Compound; Symmetry; Case; Method; Remark; ¹⁸⁹Os anisotropic hyperfine parameter b (A∥ = a + 2b) [MHz]
β-silicon nitride; No. 176; Os_Si, charge -1, spin 1/2, about Cs symmetry, nucleus: Os with 5 N at 1.89 to 2.46 Å, part of the defect and with the most spin; HSE; "transition-metal guests' couplings missed their lab check; the orbital term is left out, and may be large; the isotropic part lacks core polarization; in a test radical the isotropic part was over 25% off the all-electron value"; 80.9